Computed values

TiHf₃BN₃ (Pm3̄m) by DFT (r2SCAN) -> formation energy -1.6 eV/atom
CaRbI₃ (Pm3̄m) by DFT (r2SCAN) -> formation energy -1.8 eV/atom
Ti₂MgCaO₆ (R3) by DFT (r2SCAN) -> formation energy -3.3 eV/atom
ZnAc₂O₄ (I4/mmm) by DFT (r2SCAN) -> formation energy -3.0 eV/atom
MnNi₃O₄ (Pmmm) by r2SCAN+U -> formation energy -1.4 eV/atom
α-rubidium carbonate (P6₃/mmc) by DFT (r2SCAN) -> formation energy -1.9 eV/atom; vs measured: Rb2CO3 (P21/c): formation enthalpy = -1136 kJ/mol (298 K)
Mg3Ir2H5 (Cm) by DFT (r2SCAN) -> formation energy -0.4 eV/atom
PbGaBeAu₂ (P4/nmm) by DFT (r2SCAN) -> formation energy -0.1 eV/atom
Cd₂BiAs₃Cl₄ (Pm) by r2SCAN+D4 -> formation energy -0.8 eV/atom
L10 GaTi (P4/mmm) by DFT (PBEsol) -> formation energy -0.5 eV/atom
PdMg₃Sr (P4/mbm) by DFT (r2SCAN) -> formation energy -0.3 eV/atom
Li₂NaH₃ (Immm) by DFT (r2SCAN) -> formation energy -0.4 eV/atom